First-principles data

Task: estimate the HSE06 + one-dimensional multiphonon theory result for a Sn-on-Ga substitution adjacent to an O vacancy (SnGa–VO) in InGaZnO4 in P2/m (ordered cation arrangement, at the O site with 2 Ga and 2 Zn nearest neighbours, mean distance 1.99 Å, net magnetization 0 μB in charge state +3 and 1 μB in charge state +2, metastable structure in charge state +3) (remark: one charge is never the lowest (negative U); the pair isn't bound at some charges; other routes probably dominate; the repulsion is overstated; such values missed their lab check badly, and real capture can be far faster).
Answer: direct non-radiative multiphonon capture cross-section for holes at 300 K, defect initially in charge state +2 2e-23 cm², direct non-radiative multiphonon capture cross-section for holes at 450 K, defect initially in charge state +2 1.4e-22 cm², direct multiphonon hole capture coefficient at 300 K for the defect in charge state +2 1.6e-16 cm³/s and Ea(σp) near 300 K, q = +2 before capture 0.14 eV

Task: estimate the r2SCAN meta-GGA result for Zr segregated at the Σ3 (112)[1-10] symmetric tilt grain boundary in fcc Cu (one segregated atom for every 0.63 nm² of boundary) (remark: only its sign was checked against measurements).
Answer: Rice-Wang ΔW_sep per solute, most favorable free-surface site on either side of the fracture (< 0 embrittling) 0.27 eV and W_sep(segregated) − W_sep(clean), solute at the lowest-energy site on either fracture surface 0.07 J/m2

Task: estimate the HSE06-D3(BJ)//r2SCAN+rVV10 result for the etch step (*Si)3Si• + HBr(g) → (*Si)3SiBr + H(g) (the dangling bond taking Br from HBr) on H-terminated Si(111) (one H per surface Si atom) (1.15 nm² surface cell) (remark: not checked against measurements).
Answer: ΔE_ads prior to reaction (< 0 when bound) -0.31 eV, net energy change from isolated reactants to isolated products 0.11 eV, ΔE_rxn from isolated reactants to adsorbed products (before desorption) 0.11 eV and E_des of the gaseous product 0.00 eV

Task: estimate the DFT (PBEsol) result for wurtzite Al0.67Sc0.33N with Mg on 12.5% of the cation sites and compensating vacancies on 4.17% of the N sites (stress-free, one quasi-random Al26Sc16Mg6N46 cell).
Answer: open-circuit LA velocity along c, vL^D 7.73 km/s

Q: What does optB88-vdW//rev-vdW-DF2 give for SiBr3N(CH3)2_ads → SiBr2N(CH3)2_ads + Br_ads on silicon-terminated TiSi2(111) with the C54 structure (remark: not checked against measurements)?
A: The reaction energy with each species adsorbed separately is -0.99 eV.

Task: estimate the r2SCAN meta-GGA result for a F-on-O substitution adjacent to the H interstitial (F_O–H_i) in sinoite (Si2N2O) (most favourable atomic arrangement for each defect charge) (remark: not checked against measurements).
Answer: relaxation volume at charge -2, Fermi level at the top of the valence band 4.8 Å3, relaxation volume of the defect with charge -2, electron chemical potential at the CBM -16.5 Å3, slope of defect formation energy vs. (001) biaxial tensile strain, charge state -2, Fermi level at VBM -14 meV/% and rate of change of formation energy with axial tensile strain, stress applied along [100] only, charge -2, electron chemical potential at the valence band maximum 0 meV/%

Q: What does ωB97M-V/SMD//B3LYP-D4 give for the aqueous cleavage of the Si-N bond of Si(NH2)F2-NHSiH3 (a cluster model of silicon nitride) by OH⁻ (3 further explicit waters, etchant at 1 mol/L, an alternative to the lowest path found, associative path) (remark: this method missed its lab check; ωB97M-V's Si-N barriers are far below those from measured etch rates)?
A: The free energy of activation ΔG_act (25 °C, max. rise from reactants or any prior minimum) is 52.2 kJ/mol.

Q: What does HISS + transition-state theory with r2SCAN prefactors give for interstitial H in amorphous Ga2O3 (180-atom sample no. 2) (remark: a learned potential made the glass; the activation energy is too high, to judge by measurements)?
A: The diffusion activation energy of the defect (charge state +1, 100–400 °C) is 1.27 eV and the log₁₀(D₀ / cm² s⁻¹) for charge state +1, 100–400 °C is -1.1.

Q: What does CCSD(T)//ωB97X-D3(BJ) give for gaseous LaH3 (name: lanthanum trihydride) (remark: not checked against measurements)?
A: The vertical ionisation energy (VIE) is 9.01 eV, the adiabatic IE with rearrangement upon ionization is 6.52 eV, the vertical first electron affinity is 0.76 eV, the adiabatic electron affinity EA_ad is 0.85 eV and the anion vertical electron detachment energy (VEDE) is 0.92 eV.

Task: estimate the r2SCAN-D4//ωB97X-D3(BJ) result for the gas-phase dissociative ionization e⁻ + PH2(SMe) → PH2 + SMe⁺ + 2 e⁻ (remark: not checked against measurements).
Answer: thermochemical reaction threshold ΔE(0 K) 11.66 eV

Q: What does r2SCAN + Landauer transport give for substitutional Cu on Al sites at the Σ3 (112)[1-10] STGB in CsCl-structured RuAl (solute coverage of 2.29 nm⁻²) (remark: this method missed its lab check on pure metals' clean boundaries; a lower, rearranged form isn't counted; may not be converged)?
A: The solute-induced increase in specific grain boundary resistance is 0.151 fΩ m², the RA product is 0.806 fΩ m², the mean probability of electron backscattering at the interface is 52.4 % and the areal Landauer conductance is 0.6504 ×10¹⁵ S/m².

Task: estimate the DLPNO-CCSD(T)/CBS//B3LYP-D4 plus ωB97M-V/SMD solvation result for the aqueous reaction H2O + H14Si9 (SMILES [SiH2]1[SiH]2[SiH2][SiH]3[SiH2][SiH]1[SiH2][SiH]3[SiH2]2) → H16OSi9 (SMILES O[SiH]1[SiH2][SiH]2[SiH2][SiH]([SiH3])[SiH2][SiH]1[SiH2]2) (purely implicit solvation in pure water, undissociated molecules at 1 M) (remark: checked against only a few measurements).
Answer: free-energy change ΔG from reactants to products at 25 °C -28.6 kJ/mol